When Ga replacing Sn in Sn₄Rh₄Ba₃ [I4̄2m, tetragonal] (1 in 12) is calculated with r2SCAN meta-GGA, the lattice parameter along the a axis is 8.237 angstrom, the length of lattice vector c is 8.235 angstrom, the mean dopant-site bond length (CN = 4) is 2.601 angstrom and the per-atom volume change ΔV/V0 is -0.905 %. We ran r2SCAN meta-GGA on Ge replacing As in MgNaAsO₄ [I4̄, tetragonal] (1 in 5) and found that its total spin magnetic moment of the cell is 1 μB and its highest spin moment of any atom is 0.219 μB. When the (111) surface of In₂Zr₆N [Fm3̄m, cubic] (5.1 Å film) is calculated with r2SCAN meta-GGA, the mean NN distance is 2.420 angstrom, the extent of the slab's atomic coordinates along the surface normal is 2.754 angstrom and the minimum interatomic distance is 2.202 angstrom. When K replacing Cs in NpCs₂Br₆ [Fm3̄m, cubic] (1 in 8) is calculated with GGA-PBEsol, the total spin magnetic moment of the cell is 12 μB and the highest spin moment of any atom is 2.947 μB. We ran HSE06 hybrid DFT on a neutral As vacancy in SrAl2As2 [P63/mmc] (40-atom cell) and found that its calculated occupied-unoccupied gap is 0.000 eV. When AlGaBP₃ [Imm2, orthorhombic] is calculated with DFT-LDA, the calculated band gap is 0.7 eV. We ran PBEsol+DMFT on Mn4N3 [I4/mmm] and found that its maximum PM-phase persistent d-shell moment is 4.048 μB and its maximum short-time (τ = 0) d-shell moment is 4.176 μB. We ran MS-PBEl on the (112̄0) surface of BiMgBaH [P3m1, trigonal] (4.8 Å film) and found that its E_vac − E_VBM is 3.6 eV.